Pu₃TlBr₈ in R3̄m
functional: r2SCAN+rVV10
volume magnetization μ0M: 0.40 T
P(EF): 100 %

CeLa₂Tl₃S₆ in C2/m
functional: r2SCAN+rVV10
volume magnetization μ0M: 0.034 T

CrMnRhGa in F-43m
functional: DFT-r2SCAN
volume magnetization μ0M: 0.22 T
P(EF): 81 %

BiCa₂ in P4/nmm
functional: r2SCAN+rVV10
volume magnetization μ0M: 0.12 T
P(EF): 58 %